DFT results

formula, space group, theory, computed minimum direct band gap [eV], bandgap calculated with spin–orbit coupling (SOC) [eV]
Mo2O3(PO4)2, P2_1/m, hybrid DFT (HSE06), 3.15, 3.14